compound; symmetry; system; method; result; measured
M-type TaGdO4; -; -; r2SCAN; frequency of the softest optical mode at the Brillouin-zone center 106 cm-1; -
BaAl2O7B2; P21/m, no. 11; -; r2SCAN; "shear modulus of elasticity 19 GPa; tensile modulus 52 GPa"; -
SnZr4B2N2; P63mc, no. 186; -; PBEsol; ΔH_f -1.35 eV atom⁻¹; -
Si3As2H6; I213, no. 199; -; r2SCAN; ΔH_f -0.03 eV atom⁻¹; -
BeZnSe2; I-42d, no. 122; -; HSE06; magnetic moment per atom 0.00 Bohr magnetons per atom; -
VAgOF4; P21/c, no. 14; gap: HSE06; the Bethe-Salpeter equation (on r2SCAN's bands); "BSE binding energy of the lowest singlet exciton 1.273 eV; splitting between the lowest singlet and the first non-dark singlet 0.000 meV; singlet–triplet energy gap ΔE_ST 72.8 meV"; -
Mg3In2Cl8; R-3m; -; r2SCAN+rVV10; "calculated density 2.76 g/cm^3; signed distance to the hull of all other phases (positive above) 40 meV per atom; cohesive energy 3.45 eV atom⁻¹"; -
rock-salt MgSe; -; -; HSE06; computed lowest direct bandgap 3.55 eV; MgSe (zinc blende, F-43m): band gap = 4.05 eV (300 K)
NbBBi; Cmcm, no. 63; -; r2SCAN; magnetic moment per atom 0.00 Bohr magnetons per atom; -
Hf2Os3Si; P63/mmc; -; r2SCAN; average volume per atom 16.0 Å3/atom; -
ReCu2Cl6; R-3, no. 148; -; HSE06; "computed lowest direct bandgap 2.27 eV; computed E_gap with SO coupling 2.04 eV"; -
TaS2Cl2; C2/m, no. 12; -; HSE06; "computed lowest direct bandgap 2.35 eV; computed E_gap with SO coupling 2.32 eV"; -